Computed values

## a-SiO₂ (4.1 OH/nm²), reaction O-[C6H15Si]* + MoCl5 → O-MoCl4* + [C6H15Si]Cl at a full inhibitor layer of butyl(dimethylamino)dimethylsilane (bound by SiMe2(nBu)(NMe2) + H* → SiC6H15* + C2H7N; 2.1 per nm²), 1.45 nm² periodic slab model
HSE06-D3(BJ)//r2SCAN+rVV10 results
remark: not checked against measurements; an unconfirmed saddle; one patch of a glass that a learned potential made; the slab has a lower form
apparent activation energy relative to the separated reactants: 1.69 eV
activation energy from the adsorbed state: 2.52 eV